Simulation summary

We ran rev-vdW-DF2//r²SCAN+rVV10 on the reaction InMe3 → InMe2* + Me* (dissociative adsorption) on bare Mo(110) surface (1.12 nm² surface cell) (remark: not checked against measurements) and found that its E<sub>rxn</sub> at the most stable site found (product vs. separated reactants) is -2.98 eV.

We ran r²SCAN+rVV10//rev-vdW-DF2 on the reaction CH<sub>3</sub>N(CH)CH<sub>3</sub>* + O* → CH<sub>3</sub>N(C)CH<sub>3</sub>* + OH* on the Ru(0001) surface (remark: not checked against measurements) and found that its energy change of the surface reaction, each species adsorbed on its own is 0.04 eV.

We ran rev-vdW-DF2//r²SCAN+rVV10 on the reaction MoF6 → MoF5* + F* at a full inhibitor layer of acetic acid (bound by AcOH + OH* → C2H3O2* + H2O; 3.4 per nm²) on amorphous SiO<sub>2</sub> with 4.1 OH per 100 Å² of surface (1.45 nm² supercell) (remark: not checked against measurements; one patch of a glass that a learned potential made; the slab has a lower form) and found that its final-state energy with products adsorbed, relative to reactants at infinite separation is 0.04 eV.

We ran r²SCAN+rVV10//rev-vdW-DF2 on cyclo[CH<sub>2</sub>CH<sub>2</sub>CH<sub>2</sub>CH<sub>2</sub>CH<sub>2</sub>]_ads → cyclo[CH<sub>2</sub>CH<sub>2</sub>CH<sub>2</sub>CH<sub>2</sub>CH]_ads + H_ads at the rhodium (211) surface (remark: not checked against measurements; the slab's lower magnetic state isn't used) and found that its energy change of the surface reaction, each species adsorbed on its own is -0.57 eV.

When the reaction Ru(acac)2(CO)2 → Ru(acac)(CO)2* + acac* (Ru(acac)2(CO)2 = bis(acetylacetonato)dicarbonylruthenium) on bare W(110) (1.48 nm² cell) is calculated with rev-vdW-DF2//r²SCAN+rVV10 (remark: not checked against measurements), the final-state energy with products adsorbed, relative to reactants at infinite separation is -5.26 eV.